First-principles data

ordered Mg₀.₅Zn₀.₅Na₂SiSe₄ (Amm2), under 3 GPa by HSE06 -> conduction-band effective mass 0.24 m₀
intermetallic MnAl₂ (P4/mmm), 120° spiral magnetic order by LDA (remark: doubtful) -> largest atomic spin magnetic moment 0.033 Bohr magnetons, ΔE vs. the calculation with initially parallel spins 12.73 meV per Mn atom
intermetallic Pd₂AgCu₃ (I4/mmm) by PBEsol -> enthalpy of formation -0.07 eV per atom
KCo2S2 (I4/mmm) by PBEsol+DMFT -> maximum long-time d-shell magnetic moment in the paramagnetic phase 1.398 Bohr magnetons, maximum instantaneous local moment of a d shell 1.854 Bohr magnetons, quasiparticle mass enhancement 3.146
CrMn2Co (Fm-3m), +0.8% biaxial strain in the (110) plane by PBEsol (remark: doubtful) -> V/N 11.3 Å3/atom
antifluorite Mg2Ge (Fm-3m) by PBEsol+D3(BJ) -> V/N 20.7 Å3/atom
Si₂C₃ (Imma), under biaxial strain of +1.6% in the (010) plane by HSE06+D3(BJ) -> strain-induced change in total energy 11.44 meV/atom, ⟨σ_∥⟩ (tension positive) 10.71 GPa
B2Al2NP3 (P3m1), +0.5% uniaxial strain along [11-20] by r2SCAN -> a-axis length 3.316 Å, cell parameter along the c axis 11.32 Å, D_calc 2.802 g/cm3, mean nearest-neighbour distance 1.948 Å, shortest B–neighbor distance in the first coordination shell 1.589 Å, largest B–ligand distance in the first coordination shell 2.024 Å